[rev-vdW-DF2] the reaction HfH(NH2)Cl2* → HfH(NH2)Cl* + Cl* on Hf/N-terminated HfN(100): Hf-Cl distance in the transition state (breaking bond) = 3.78 Å, magnitude of the transition state's imaginary frequency (rigid slab) = 44 cm-1, net Bader charge on the adsorbate in the transition state = -1.07 e, zero-point correction to the forward barrier = -0.02 eV